Computed values

formula & symmetry & system & functional & remark & result \\
\hline
Cd3SeTe2 & P3m1 & (11-20) surface, 4.5 Å film & LDA & - & electron affinity (EA) 3.73 eV \\
(11-20) AuCuSn2 surface & P-6m2, No. 187 & 4.3 Å thick & PBEsol & doubtful & average DOS within approximately ±0.2 eV of the Fermi level 0.373 states/eV per atom \\